Simulation summary

Task: estimate the r²SCAN result for BaSr2PdO5 [Immm].
Answer: ratio of bulk to shear moduli (K/G) 1.85, longitudinal elastic wave velocity (vl) 5.64 km/s, transverse elastic wave velocity vt 3.16 km/s, Debye sound velocity vD 3.52 km/s, Debye temperature (ΘD) 422 K and minimum lattice thermal conductivity 1.1 W m⁻¹ K⁻¹